DFT results

| Formula | Case | Theory | Remark | Result |
|---|---|---|---|---|
| B impurity at the Sigma 3 (111) symmetric tilt boundary about [1-10] in bcc Mo | one segregated atom for every 0.69 nm² of boundary | PBEsol | only its sign in r2SCAN was checked against measurements | solute-induced change in the work of separation per solute atom in the Rice-Wang model, solute staying where cleavage leaves it (negative = embrittling) 0.98 eV |
| S at the Cu(111)/B1-TaN(111) CSL interface (Ta termination) | 0.72 nm² of interface per solute atom, surface cell ratio 13:9, relative rotation 13.9°, residual TaN strain -2.3% / -2.3% | RPBE | the same calculation in r2SCAN missed its lab check; an idealized interface, with no sites tried inside the TaN; the partner has distorted; the conductor would break within itself first | ΔW_sep per solute atom (Rice-Wang), solute on the TaN fracture surface, negative for embrittlement -3.31 eV |
| F at the Σ3 (112)[1-10] symmetric tilt grain boundary in bcc W | one solute atom per 0.74 nm² | r²SCAN | only its sign was checked against measurements | solute-induced change in the work of separation per solute atom in the Rice-Wang model, solute staying where cleavage leaves it (negative = embrittling) -4.83 eV; ΔW_sep (solute at its as-cleaved surface site) -1.05 J m-2 |
| C substituting for Si at the Σ11 (113)[1-10] symmetric tilt grain boundary in fluorite CoSi2 | one solute atom per 0.94 nm² | r²SCAN | not checked against measurements; the host has moments that may be an artifact; the fracture surfaces are metastable | solute-induced change in the work of separation per solute atom in the Rice-Wang model, lowest-energy site on either fracture surface (negative = embrittling) -0.32 eV; Δ(2γ_int), solute at its most stable site on either fracture surface -0.05 J m-2; fracture-surface segregation energy, lowest over the sites of both surfaces, relative to substitutional solute in bulk CoSi2 (negative = attractive) -1.72 eV |
| S at the Σ17 (410)[001] symmetric tilt grain boundary in fcc Cu | one solute atom per 0.79 nm² | PBEsol | only its sign in r2SCAN was checked against measurements | solute-induced change in the work of separation per solute atom in the Rice-Wang model, solute staying where cleavage leaves it (negative = embrittling) -1.53 eV |
| atom of boron in place of silicon at the coincidence boundary between (0001)-oriented ruthenium and the Si-terminated (111) face of CoSi2 | 1 solute per 0.86 nm², 7:13 surface unit cell match, twist angle 5.2°, Ru strain 2% and 2% | PBEsol | the same calculation in r2SCAN missed its lab check; an idealized interface, with no sites tried inside the Ru; the conductor would break within itself first | ΔW_sep per solute atom (Rice-Wang), solute on the CoSi2 fracture surface, negative for embrittlement 0.31 eV |
| interstitial O at the (101) twin boundary in C54 TiSi2 | one solute atom per 0.80 nm², with a the shortest axis and c the longest | PBEsol | not checked against measurements | solute-induced change in the work of separation per solute atom in the Rice-Wang model, lowest-energy site on either fracture surface (negative = embrittling) -2.79 eV |
| Ag in hcp Ru at the symmetric tilt grain boundary with boundary plane (10-11) and rotation axis [1-210] | one segregated atom for every 0.66 nm² of boundary | RPBE | only its sign in r2SCAN was checked against measurements | solute-induced change in the work of separation per solute atom in the Rice-Wang model, solute staying where cleavage leaves it (negative = embrittling) -1.39 eV |